DFT results

When SrAl2SnO6 (R3) is calculated with BLYP, the electron effective mass m* is 0.37 m0.
We ran PW91 on SrAl2B2Se7 (R32) and found that its electron effective mass m* is 0.73 m0.